interstitial N at the coincidence interface of Si-terminated NiSi2(111) with Ti-terminated TiN(111), one impurity atom per 0.88 nm², near-coincidence match of 7:12 surface cells, in-plane rotation 10.9°, misfit accommodated by straining TiN -2.8% and -2.8%
functional: GGA-PBEsol
remark: not checked against measurements; an idealized interface, with no sites tried inside the TiN
E_seg,min (bulk interstitial reference in NiSi2, negative = bound): -2.21 eV

interstitial O at the Σ3 (111)[1-10] symmetric tilt grain boundary in fluorite NiSi2, areal solute density 1/0.88 nm⁻²
functional: GGA-PBEsol
remark: not checked against measurements
E_seg,min (bulk interstitial reference in NiSi2, negative = bound): -1.58 eV